formula	space group	system	theory	remark	result
oxygen vacancy in amorphous indium–niobium oxide (In:Nb atomic ratio 5:1)	-	-	r2SCAN	a learned potential made the glass; not checked against measurements; the RPA puts such levels lower in energy; single trapped electrons weren't searched, and may be lower in hybrids; at some sites another trap is over 1 eV lower	standard deviation over sites of the +2/0 transition level, both charges at one site 0.29 eV
Al3Sc	Pm-3m	L12 structure, in hydrostatic tension	r2SCAN	past the first instability in r2SCAN	stress under hydrostatic tension at 12% mean linear strain 15.2 GPa; stress under hydrostatic tension at 14% mean linear strain 15.5 GPa; stress under hydrostatic tension at 16% mean linear strain 15.5 GPa; stress under hydrostatic tension at 18% mean linear strain 15.3 GPa; stress under hydrostatic tension at 20% mean linear strain 14.9 GPa